Simulation summary

1. MgO (magnesium monoxide), gold substitutional on magnesium, net spin 0 μB at charge +3 and 1 μB at charge +2: DD-r2SCAN (remark: such values missed their lab check) emission FWHM at 0 K for electron capture in charge state +3 0.76 eV
2. HfZrO4 (hafnium zirconate) in Pc, silicon–silicon complex (Si_Hf–Si_Hf), polar orthorhombic phase, Hf and Zr in alternate (001) planes, charge +1, spin 1/2, about C1 symmetry, nucleus: Zr with 7 O at 2.09 to 2.29 Å, 3.7 Å from the atom with the most spin: PBEsol on HSE06 geometries (remark: a lower, rearranged state exists) quadrupolar coupling constant of ⁹¹Zr 32.5 MHz, Voronoi atomic spin population ρ 0.001 electrons
3. otherwise hydrogen-covered silicon (110) face, band of the bend of SiH bonded to three Si (2 modes per cell) beside the reacting site before the step SnH4(g) → SnH3* + H* (at two bonded surface atoms (bare Si and bare Si)), 1.3 nm² cell: r2SCAN+rVV10 harmonic band position averaged over modes with intensities as weights 626 cm-1, harmonic frequency with H replaced by D 469 cm-1
4. H interstitial defect near the Al2O3–In0.5Ga0.5As(110) interface, 0.3 Å into the amorphous Al2O3 from interface 2, the lower (110) face of In0.5Ga0.5As against Al2O3, bonded to 1 As at charge +1, bonded to 1 Al + 1 Ga at charge -1, Fermi level at the VBM of In0.5Ga0.5As, against H2 molecules: HSE06 (remark: one site in one model; includes a wider rearrangement of the stack; not checked against measurements) formation energy of the defect with charge q = -1 0.79 eV
5. α-cristobalite SiO2(101) with a surface NH2 density of 4.9 nm⁻², band of the C-C stretch of CH3 bonded to C (mixed with the N-C stretch of CH2 bonded to C and N; the lower in wavenumber of 2 such; 2 modes per cell) at the reacting site after the step N-H* + Hf(NEtMe)4 → N-Hf(NEtMe)3* + HNEtMe, 1.6 nm² cell: GGA-PBEsol (remark: not checked against measurements; one of several forms of this termination; the product may have lower forms; rough, from few k-points) IIR per cell (in-plane, x + y) 120 km/mol
6. NbN (niobium(III) nitride) in P-6m2, vacancy-mediated migration of manganese, on N's site, paired with a vacancy of N: r²SCAN net atomic charge of Mn from Bader analysis, lowest-energy state -0.87 e, m_Mn, lowest-energy state 0 μ_B, relaxation volume in the lowest-energy state 9.1 Å^3, d_min(Mn-N) in the lowest-energy configuration 2.11 Å, d_min(Mn-Nb) in the lowest-energy configuration 2.20 Å
7. vacancy-compensated Nd-doped Pca2₁ HfO2, Nd on 6.25% of cation sites and vacancies on 1.56% of O sites, (001) film at 0% biaxial strain, one quasi-random Hf30Nd2O63 cell, uniform polarization reversal through the tetragonal structure: LDA (remark: the same calculation in r2SCAN+rVV10 missed its lab check; the tetragonal structure is distorted; real films switch at far lower fields) homogeneous-switching coercive field from the path's steepest slope, forward 17.2 MV/cm, theoretical intrinsic coercivity from the steepest slope of the polarization-reversal path, backward 12.9 MV/cm
8. baddeleyite-type hafnium(IV) oxide, scandium–copper complex (Sc_Hf–Cu_i), charge -1, spin 1/2, about C1 symmetry, nucleus: Hf with 7 O at 2.03 to 2.28 Å, 4.35 Å from the atom with the most spin: DD-PBE0 on HSE06 geometries (remark: hardly checked against measurements for such a metal; this charge is never the stable one; the orbital term is left out, and may be large; the isotropic part lacks core polarization) isotropic component of the ¹⁷⁷Hf hyperfine tensor 42.7 MHz, ¹⁷⁷Hf anisotropic hyperfine parameter b (A∥ = a + 2b) 1.21 MHz